DFT results

Within r²SCAN+U with the gap of G₀W₀@r²SCAN, with independent particles, CoVO$_4$ (I4$_1$md) (gap: G0W0, wavelength: 365, period: 100, width: 30, height: 150) is found to have a refractive index n of the film at 365 nm of 2.58 and an extinction coefficient k of the film at 365 nm of 1.52.

Within r²SCAN, with independent particles, ordered Na$_{0.5}$Li$_{1.5}$AgSb (P$\bar{4}$m2) (gap: own, wavelength: 365, period: 100, width: 30, height: 150) is found to have a refractive index n of the film at 365 nm of 3.98 and an extinction coefficient k of the film at 365 nm of 2.65.

Np$_3$O$_8$ (Pm) (gap: own, wavelength: 365, period: 100, width: 30, height: 150) was studied in r²SCAN, with independent particles, where its refractive index n of the film at 365 nm equals 2.73 and its extinction coefficient k of the film at 365 nm equals 1.14.

Within r²SCAN with the gap of VASP's r²SCAN, with independent particles, anti-Ruddlesden–Popper Ca$_4$Bi$_2$O (gap: own, wavelength: 365, period: 100, width: 30, height: 150) is found to have a refractive index n of the film at 365 nm of 3.10 and an extinction coefficient k of the film at 365 nm of 2.04.

Within r²SCAN, with independent particles, Sc$_3$ZrRu$_4$ (Im$\bar{3}$m) (gap: HSE06, wavelength: 365, period: 100, width: 30, height: 150) is found to have a refractive index n of the film at 365 nm of 3.76 and an extinction coefficient k of the film at 365 nm of 2.47.

Within r²SCAN+rVV10 with the gap of HSE06, with independent particles, CdSb$_2$Se$_2$S$_2$ (R$\bar{3}$m) (gap: HSE06, wavelength: 365, period: 100, width: 30, height: 150) is found to have a refractive index n of the film at 365 nm of 4.06 and an extinction coefficient k of the film at 365 nm of 2.86.

Ni$_3$GaO$_7$ (P$\bar{1}$) (gap: HSE06, wavelength: 365, period: 100, width: 30, height: 150) was studied in r²SCAN with the gap of HSE06, with independent particles, where its refractive index n of the film at 365 nm equals 3.41 and its extinction coefficient k of the film at 365 nm equals 0.98.

Er3Ru4Al12 (P63/mmc) (gap: HSE06, wavelength: 365, period: 100, width: 30, height: 150) was studied in r²SCAN, with independent particles, where its refractive index n of the film at 365 nm equals 2.57 and its extinction coefficient k of the film at 365 nm equals 2.47.

Sr3Mg2CdZn3Sb6 (P31m) (gap: HSE06, wavelength: 365, period: 100, width: 27, height: 150) was studied in r²SCAN with the gap of HSE06, with independent particles, where its refractive index n of the film at 365 nm equals 4.05 and its extinction coefficient k of the film at 365 nm equals 2.48.

Within r²SCAN with the gap of G₀W₀@r²SCAN, with independent particles, TlPb2LaSnSe5 (R3m) (gap: G0W0, wavelength: 365, period: 100, width: 30, height: 150) is found to have a refractive index n of the film at 365 nm of 4.26 and an extinction coefficient k of the film at 365 nm of 2.42.

Within PBEsol, with independent particles, WCoB (Pnma) (gap: HSE06, wavelength: 365, period: 100, width: 30, height: 150) is found to have a refractive index n of the film at 365 nm of 3.19 and an extinction coefficient k of the film at 365 nm of 3.06.

Within r²SCAN, with independent particles, Sc$_3$Os$_3$Ge$_2$B (P$\bar{6}$2m) (gap: HSE06, wavelength: 365, period: 100, width: 30, height: 120) is found to have a refractive index n of the film at 365 nm of 3.79 and an extinction coefficient k of the film at 365 nm of 2.70.

Within r²SCAN, with independent particles, Al$_2$BiSb$_2$ (P3m1) (gap: HSE06, wavelength: 365, period: 100, width: 30, height: 150) is found to have a refractive index n of the film at 365 nm of 3.66 and an extinction coefficient k of the film at 365 nm of 1.99.

Zr$_6$RuOs$_2$ (I4/mmm) (gap: HSE06, wavelength: 365, period: 100, width: 30, height: 150) was studied in r²SCAN, with independent particles, where its refractive index n of the film at 365 nm equals 3.04 and its extinction coefficient k of the film at 365 nm equals 3.33.

Ca$_3$Mg$_2$Al$_4$Si$_4$P$_2$ (C2/m) (gap: HSE06, wavelength: 365, period: 100, width: 27, height: 150) was studied in r²SCAN with the gap of HSE06, with independent particles, where its refractive index n of the film at 365 nm equals 4.01 and its extinction coefficient k of the film at 365 nm equals 2.48.

Within r²SCAN with the gap of G₀W₀@r²SCAN, with independent particles, Sc4NbV3Ir8Sb8 (P-4) (gap: G0W0, wavelength: 365, period: 100, width: 30, height: 150) is found to have a refractive index n of the film at 365 nm of 3.59 and an extinction coefficient k of the film at 365 nm of 2.39.